Computed values

We ran ωB97M-V//r²SCAN+rVV10 on the reaction AlHMe2 → AlC2H6* + H* (AlHMe2 = hydridodimethylaluminium) at a full inhibitor layer of (dimethylamino)trimethylsilane (bound by SiMe3(NMe2) + H* → SiC3H9* + C2H7N; 2.8 per nm²) on amorphous SiO2 with 4.1×10¹⁴ OH/cm² (1.45 nm² surface unit cell) (remark: not checked against measurements; one patch of a glass that a learned potential made; the slab has a lower form) and found that its transition-state energy (relative to the separated reactants) is -0.23 eV, its activation barrier (from the adsorbed state) is 0.69 eV, its shift of the transition-state energy by the inhibitor (inhibited less uninhibited surface, each at its best site) is -0.07 eV and its reaction energy (from the separated reactants to the adsorbed products) is -2.33 eV.
We ran r²SCAN+rVV10 on the reaction Mo(CO)6 → Mo(CO)5* + CO* at a full inhibitor layer of pivalic acid (bound by tBuCOOH → C5H9O2* + ½ H2; 3.9 per nm²) on clean TiN (100) facet (1.78 nm² surface unit cell) (remark: not checked against measurements; from a constrained structure, not a true saddle; its electronic state is in doubt; the reference layer relaxed to a lower form) and found that its activation barrier (from the adsorbed state) is 5.83 eV.
When AlCl3 adsorbed on a full inhibitor layer of aniline (bound by aniline → C6H6N* + ½ H2; 5.4 per nm²) on bare Cu(111) surface (1.48 nm² surface unit cell) is calculated with r²SCAN+rVV10, the shortest distance from the molecule's Al to an inhibitor's C is 2.18 Å, the height of the precursor's Al above the undisturbed layer's top heavy atom is 2.1 Å and the net Bader charge of the adsorbed molecule is -0.05 e.
When the reaction MoO2Cl2 → MoO2Cl* + Cl* at a full inhibitor layer of (dimethylamino)trimethylsilane (bound by SiMe3(NMe2) + F* → C2H6N* + SiC3H9F; 2.5 per nm²), less one molecule per cell, on a-HfO2 (F coverage: 6.7 nm⁻²) (1.19 nm² surface unit cell) is calculated with HSE06-D3(BJ)//r²SCAN+rVV10 (remark: not checked against measurements; one patch of a glass that a learned potential made; the slab has a lower form), the transition-state energy (relative to the separated reactants) is -0.59 eV, the activation barrier (from the adsorbed state) is 0.90 eV, the shift of the transition-state energy by the inhibitor (inhibited less uninhibited surface, each at its best site) is 0.47 eV and the reaction energy (from the separated reactants to the adsorbed products) is -1.19 eV.
When the reaction Hf(NMe2)4 → C8H23HfN4* + H* (by C-H scission; Hf(NMe2)4 = tetrakis(dimethylamido)hafnium) at a full inhibitor layer of pentanenitrile (bound by BuCN → C5H8N* + ½ H2; 2.5 per nm²), less one molecule per cell, on bare Ru(0001) surface (1.57 nm² surface unit cell) is calculated with r²SCAN+rVV10 (remark: an unconfirmed saddle), the reacting C-H distance at the transition state is 1.51 Å, the reacting C-Ru distance at the transition state is 2.23 Å and the reacting H-Ru distance at the transition state is 1.70 Å.
When the reaction MoOCl4 → MoOCl3* + Cl* at a full inhibitor layer of butanethiol (bound by BuSH → C4H9S* + ½ H2; 6.1 per nm²), less one molecule per cell, on bare W(110) surface (1.48 nm² surface unit cell) is calculated with r²SCAN+rVV10 (remark: not checked against measurements; from a constrained structure, not a true saddle; other bonds change too; the inhibitors move aside, over an unknown barrier; the reference layer relaxed to a lower form), the transition-state energy (relative to the separated reactants) is -4.07 eV and the activation barrier (from the adsorbed state) is 0.22 eV.
We ran transition-state theory on r²SCAN+rVV10 on the reaction O-H* + MoOCl4 → O-MoOCl3* + HCl on amorphous InGaZnO4 with 6.9×10¹⁴ OH/cm² (10 Pa gas pressure, 1.16 nm² cell) (remark: this method missed its lab check on sticking probabilities; a higher saddle may lie on the way; an unconfirmed saddle; from a constrained structure, not a true saddle; includes a rearrangement of the surface; one patch of a glass that a learned potential made; other bonds change too; the adsorbed molecule has a nearly broken bond; the slab has a lower form; with estimated vibrations) and found that its log10 of the net rate per site in s⁻¹, ignoring competing reactions (150 °C) is -5.9, its log10 of the net rate per site in s⁻¹, ignoring competing reactions (250 °C) is -2.1, its log10 of the net rate per site in s⁻¹, ignoring competing reactions (350 °C) is 0.4 and its log10 of the net rate per site in s⁻¹, ignoring competing reactions (450 °C) is 2.2.
When the reaction Ru(acac)(CO)2* + H2 → RuH(CO)2* + Hacac on β-Si3N4(0001) with 6.0 OH and 6.0 NH per nm², carrying the product of O-H* + Ru(acac)2(CO)2 → O-Ru(acac)(CO)2* + Hacac (10 Pa gas pressure, 1.50 nm² cell) is calculated with transition-state theory on rev-vdW-DF2//r²SCAN+rVV10 (remark: not checked against measurements; the precursor's own reaction is doubtful; the slab has a lower form), the Arrhenius activation energy of the reaction from the adsorbed state (250 °C) is 0.69 eV, the log10 of the rate constant of the reaction from the adsorbed state in s⁻¹ (250 °C) is 6.1, the log10 of the reverse rate constant in s⁻¹ (250 °C) is 4.3, the Arrhenius activation energy of desorption of the gaseous product (250 °C) is 1.09 eV, the log10 of the rate constant of desorption of the gaseous product in s⁻¹ (250 °C) is 7.4 and the log10 of the reaction probability per collision (250 °C) is -7.3.